Calculated properties

cubic MgTiCu4 in #216, hafnium-for-titanium substitution (HfTi), site fraction 1/4 by r2SCAN+SOC -> DOS near EF (about ±0.4 eV) 0.566 states/eV per atom
tetragonal TiW4(100) surface in #87, thickness t = 10.6 Å by DFT-LDA -> workfunction 4.20 eV
Ag2Cu2In in R-3m by HSE12s -> DOS near EF (about ±0.2 eV) 0.268 states/eV per atom
monoclinic Bi3AsS3(010) surface in #11, thickness t = 6.2 Å by r2SCAN meta-GGA -> CBM depth below vacuum 4.62 eV
tetragonal ScTiCu4Al2 in #141 by DFT-LDA -> DOS near EF (about ±0.4 eV) 0.320 states/eV per atom
tetragonal Nb2S(100) surface in #129, thickness t = 5.0 Å by PET-MAD-S 1.6 (machine-learned potential) -> E_surf 1.97 J m-2
tetragonal WPt5Cu4(110) surface in #123, thickness t = 5.9 Å by HISS -> DOS near EF (about ±0.2 eV) 0.395 states/eV per atom
trigonal Pd2NiSb6(10-10) surface in #162, thickness t = 17.2 Å by HSE06 hybrid DFT -> computed bandgap energy 0.00 eV
orthorhombic La2Rh2Au(110) surface in #65, thickness t = 7.6 Å by r2SCAN+SOC -> workfunction 2.58 eV
tetragonal TaNb2Ge2 in #127, indium-for-germanium substitution (InGe), site fraction 1/12 by r2SCAN meta-GGA -> lattice parameter a 6.883 Å, c-axis lattice parameter 3.558 Å, ⟨d⟩ from the doped site to its 9 NNs 2.772 Å, relative change in mean atomic volume 1.439 %
rhombohedral NaTi2TaO6 in #148 by DFT (PBEsol) -> c33 217.2 GPa, c44 44.19 GPa, polycrystalline Poisson's ratio ν (Hill average) 0.296, longitudinal sound velocity vl (polycrystalline) 5.972 km/s, speed of sound (shear waves, polycrystal) 3.216 km/s, Debye characteristic temperature from elastic data 470.1 K
FeIr5 in Cm, (010) surface, 8.1 Å film by HSE12s -> DOS near EF (about ±0.2 eV) 0.609 states/eV per atom, DOS spin polarization near EF 1.51 %, max. atomic spin moment ms 3.876 μB
trigonal ordered PtSe1.5Te0.5 in #156, neutral platinum-on-tellurium antisite (PtTe) (site 2 of 2), 36 atoms per supercell, pure elements as reference by r2SCAN+D3(BJ) -> ΔEf 0.95 eV
tetragonal NbSn2(100) surface in #139, thickness t = 9.1 Å by r2SCAN+SOC -> workfunction 4.39 eV
hexagonal Zr5FeSb3 in #193, bismuth-for-antimony substitution (BiSb), site fraction 1/12 by DFT (PBEsol) -> substitutional energy 0.82 eV
orthorhombic dicalcium manganate (Ca2MnO4) in #64, neutral manganese monovacancy (VMn), periodic cell with 28 atoms by PBEsol+U (remark: not the ground state; doubtful: the moment doesn't fit the electron count, so bands are partly filled on this k-mesh) -> cell spin magnetic moment 9.55 μB, max. atomic spin moment ms 2.793 μB
VRu3, (111) film, about 9 Å thick, with Ir for the outermost Ru by HSE06 hybrid DFT -> computed bandgap energy 0.00 eV
monoclinic TiVO4(001) surface in #11, thickness t = 17.9 Å by HSE06 hybrid DFT -> ionization energy 6.32 eV
cubic Zr4Co3NiBi4 in #215 by vdW-DF3-opt2 -> volume per atom 19.7 Å³/atom
hexagonal Ti5Ta in #189 by DFT (PBEsol) -> lattice parameter a 5.016 Å, c-axis lattice parameter 4.664 Å, density 6.866 g/cc, average nearest-neighbor distance 2.867 Å, shortest interatomic distance d_min 2.865 Å
monoclinic Sc4AuSe3(110) surface in #13, thickness t = 9.8 Å by HSE06 hybrid DFT -> computed bandgap energy 0.00 eV
rhombohedral Ti2Cr2C3N(11-20) surface in #166, thickness t = 4.4 Å by PBEsol+DMFT -> largest persistent d-electron local moment in the paramagnet 0.392 μB, max. d-shell μ_inst 1.942 μB, quasiparticle mass enhancement 1.303
monoclinic ordered K1.5Na0.5ZnSn in #6, neutral hydrogen interstitial defect (H_i), periodic cell with 32 atoms by r2SCAN meta-GGA (remark: doubtful) -> cell spin magnetic moment 0.250 μB, max. atomic spin moment ms 0.014 μB
tetragonal Sr2Cu4GeP3 in #115 by r2SCAN meta-GGA -> lattice parameter a 4.136 Å, c-axis lattice parameter 9.986 Å